## Hf4ZrCN4 (space group I4mm, no. 107), O_N defect (site 1 of 4), site fraction 1/20
r2SCAN+D3(BJ)-ATM results
density of states within about 0.4 eV of the Fermi level: 0.260 states/eV per atom

## CrAu6In (space group P4/mmm, no. 123)
DFT-r2SCAN results
remark: not the ground state
density of states within about 0.4 eV of the Fermi level: 0.366 states/eV per atom
spin polarisation near the Fermi level: 6.83 %
largest spin moment on one atom: 4.001 μB

## Pt2Se3Te (space group P3m1, no. 156), neutral Te_Pt defect (site 4 of 4), cell size N_atoms = 36
r2SCAN+SOC results
remark: doubtful: the average over energy may be far from the value at the Fermi level itself, and can even change the other way
density of states within about 0.4 eV of the Fermi level: 0.314 states/eV per atom

## Hf5Te4 (space group I4/m, no. 87), Na_Hf defect (12-fold site), site fraction 1/15
DFT-r2SCAN results
density of states within about 0.4 eV of the Fermi level: 0.523 states/eV per atom

## Nb4MoS10 (space group R3m, no. 160), neutral V_S defect (site 5 of 10), cell size N_atoms = 45
rVV10 results
density of states within about 0.4 eV of the Fermi level: 0.570 states/eV per atom

## V2TiMoO8 (space group Immm, no. 71)
DFT-r2SCAN results
density of states within about 0.4 eV of the Fermi level: 0.382 states/eV per atom
spin polarisation near the Fermi level: 97.17 %
largest spin moment on one atom: 1.238 μB

## Hf2SnS5Te (space group P3m1), neutral Te interstitial, 36-atom cell
HISS results
remark: doubtful
density of states within about 0.4 eV of the Fermi level: 0.058 states/eV per atom

## CaPdAs2 (space group P21/m, no. 11), Ga_As defect (4-fold site), site fraction 1/16
DFT-HSE06 results
density of states within about 0.4 eV of the Fermi level: 0.290 states/eV per atom

## GeSi7C7Sn (space group Cm)
DFT-r2SCAN results
density of states within about 0.4 eV of the Fermi level: 0.073 states/eV per atom

## SrIrNiZn (space group R3m, no. 160)
DFT-r2SCAN results
density of states within about 0.4 eV of the Fermi level: 0.604 states/eV per atom

## YAuSi (space group P63/mmc, no. 194)
DFT-HSE06 results
density of states within about 0.4 eV of the Fermi level: 0.331 states/eV per atom

## Hf3PdNiAuAl3 (space group P3, no. 143)
DFT-HSE06 results
density of states within about 0.4 eV of the Fermi level: 0.426 states/eV per atom

## BaMg2AgGe (space group I4mm, no. 107), neutral V_Ge defect, cell size N_atoms = 25
vdW-DF-cx results
density of states within about 0.4 eV of the Fermi level: 0.478 states/eV per atom

## monteponite (cadmium oxide)
DFT (LDA) results
density of states within about 0.4 eV of the Fermi level: 0.282 states/eV per atom

## HfWSi (space group Pnma, no. 62), Co_Si defect, site fraction 1/8
r2SCAN+rVV10 results
density of states within about 0.4 eV of the Fermi level: 0.438 states/eV per atom

## PdNi4In (space group F-43m, no. 216), Ga_In defect, site fraction 1/4
MS-B86bl results
density of states within about 0.4 eV of the Fermi level: 1.052 states/eV per atom

## Ag3Al5 (space group P4mm, no. 99), Cd_Al defect (site 5 of 5), site fraction 1/20
DFT-HSE06 results
density of states within about 0.4 eV of the Fermi level: 0.239 states/eV per atom

## Hf3Fe2Ni (space group P4/mmm, no. 123)
HISS results
density of states within about 0.4 eV of the Fermi level: 0.441 states/eV per atom

## Pd3Bi2S2 (space group I213, no. 199), neutral V_Pd defect, cell size N_atoms = 28
HSEsol results
density of states within about 0.4 eV of the Fermi level: 0.233 states/eV per atom

## Zr5NiSb3 (space group P63/mcm, no. 193), Co_Ni defect, 25% Co-doped
r2SCAN+SOC results
density of states within about 0.4 eV of the Fermi level: 0.636 states/eV per atom

## TaReS4 (space group P-1, no. 2), Br_S defect (site 3 of 4), site fraction 1/24
r2SCAN+D3(BJ) results
density of states within about 0.4 eV of the Fermi level: 0.238 states/eV per atom

## Ta2Sn2S7Se (space group P3m1)
HSE06+D3(BJ) results
density of states within about 0.4 eV of the Fermi level: 0.239 states/eV per atom

## Ti2Mn3Si (space group P63/mmc, no. 194)
HSE03 results
density of states within about 0.4 eV of the Fermi level: 0.702 states/eV per atom

## Ba2Ru7O18 (space group P-1, no. 2), Sn_Ru defect (site 4 of 4), site fraction 1/7
DFT-r2SCAN results
remark: doubtful
density of states within about 0.4 eV of the Fermi level: 0.281 states/eV per atom
largest spin moment on one atom: 1.422 μB

## Ge5Si7C4 (space group P1, no. 1)
DFT-r2SCAN results
density of states within about 0.4 eV of the Fermi level: 0.106 states/eV per atom

## WCr4 (space group I4/m, no. 87), neutral W_Cr defect, cell size N_atoms = 25
DFT (LDA) results
density of states within about 0.4 eV of the Fermi level: 0.804 states/eV per atom

## TiNbGe (space group I4/mmm, no. 139), Sn_Nb defect, site fraction 1/10
DFT-HSE06 results
density of states within about 0.4 eV of the Fermi level: 0.398 states/eV per atom

## ZrTa2Ir9 (space group P4/mmm)
AM05 results
density of states within about 0.4 eV of the Fermi level: 0.500 states/eV per atom

## Ba4Ge2O (space group P21/m, no. 11), Al_Ge defect (site 1 of 2), site fraction 1/8
r2SCAN+SOC results
density of states within about 0.4 eV of the Fermi level: 0.385 states/eV per atom

## Nb2Te (space group P4/nmm, no. 129), I_Te defect, site fraction 1/8
HSE06+D3(BJ) results
density of states within about 0.4 eV of the Fermi level: 0.527 states/eV per atom

## ZrPd2Si2 (space group I4/mmm), neutral Si vacancy, 25-atom cell
DFT-PBEsol results
density of states within about 0.4 eV of the Fermi level: 0.544 states/eV per atom

## Pd7BiAs2 (space group Fmmm)
DFT-r2SCAN results
density of states within about 0.4 eV of the Fermi level: 0.448 states/eV per atom